Task: estimate the vdW-DF-C09 result for Sr2HfTaO6 (C2/m).
Answer: formation energy -3.47 eV/atom